DFT results

Q: What does DFT (r2SCAN) give for BaCaLa6Sc4Mg4Ge8H6 (P4mm)?
A: The bulk modulus is 59 GPa.

Q: What does DFT (r2SCAN) give for Y2Fe3Si5 (P4/mnc)?
A: The bulk modulus is 140 GPa.